r²SCAN+rVV10 with HSE06 band edges run on α-GeTe (R3m), As on Ge's site, in the growth that favours it most finished: formation energy at the VBM for charge state +1 = 0.24 eV, formation energy at the VBM for charge state 0 = 0.83 eV, formation energy at the VBM for charge state -1 = 1.67 eV
DD-RSH-CAM run on SrCa4P8 (C2/m), Se on P's site, site 8j at 0.22 0.35 0.73 finished: donor level (1+/0) above Ev = 1.41 eV, donor level (1+/0) below Ec = 0.57 eV, acceptor level (0/1−) above Ev = 1.49 eV, acceptor level (0/1−) below Ec = 0.49 eV
hybrid DFT (HSE06) run on La2Ag2O2TeSe (P4mm), nitrogen incorporated on the oxygen sublattice (N_O) finished: acceptor level (0/1−) above Ev = 0.03 eV, acceptor level (0/1−) below Ec = 2.02 eV
hybrid DFT (HSE06) run on Ga5As3Se3 (Pmm2), fluorine incorporated on the selenium sublattice (F_Se), site 1b at 0 0.5 0.76 finished: transition level (1+/1−) above Ev = 1.27 eV, transition level (1+/1−) below Ec = 0.20 eV
DFT (r2SCAN) run on Ba3Ta4O12 (Im-3m), neutral Ba vacancy, Ba-rich finished: defect formation energy = 2.75 eV
hybrid DFT (HSE06) run on CuInZrSe3 (Cmcm), zirconium vacancy (V_Zr) finished: transition level (3−/4−) above Ev = 0.02 eV, transition level (3−/4−) below Ec = 0.77 eV
DFT (r2SCAN) run on BiScO4(100) (Cmmm), O-terminated, with BiScO2 beneath, from the bulk band edges finished: electron affinity (EA) = 6.91 eV
DFT (r2SCAN) run on Pd3In(111) (Pm-3m), Pd3In-terminated, with Pd3In beneath finished: surface relaxation Δz of the outer Pd atoms (relative to the slab center, outward positive) = -0.06 Å, surface relaxation Δz of the outer In atoms (relative to the slab center, outward positive) = 0.01 Å
DFT (r2SCAN) run on CaLa2PtO6(010) (P21/c), O-terminated, with O and La beneath finished: surface energy per unit area = 1.37 J/m2
r²SCAN+rVV10 run on BaLa2Te4(130) (Cmcm), BaTe-terminated, with 2 Te beneath, from the bulk band edges finished: electron affinity (EA) = 3.79 eV
DFT (r2SCAN) run on CuWO3F2(010) (P21/m), terminated by half a plane of Cu, with OF beneath finished: surface energy per unit area = 0.77 J/m2
hybrid DFT (HSE06) run on ZnO, fluorine–vacancy pair moving on the oxygen sublattice, singly positive (remark: this method missed its lab check) finished: diffusion barrier in the (0 0 1) plane = 2.50 eV